Simulation summary

crystal	symmetry	theory	remark	mixing enthalpy with respect to C2/m BaSr2Pb3S6 and C2/m BaSr2Pb3Se6 [meV/atom]
BaSr2Pb3Se4S2	C2, No. 5	LDA	doubtful: it includes the strain energy of another functional's geometry	7.102